Task: estimate the optB88-vdW//r2SCAN+rVV10 result for MoO2Cl2 adsorbed on a full inhibitor layer of 1,2,4-triazole (bound by triazole + OH* → C2H2N3* + H2O; 3.4 per nm²) on amorphous SiO<sub>2</sub> surface with an OH density of 4.1 nm⁻² (simulation cell cross-section 1.45 nm²) (remark: not checked against measurements; one patch of a glass that a learned potential made; the slab has a lower form).
Answer: molecular E<sub>ads</sub>, negative for exothermic adsorption -1.10 eV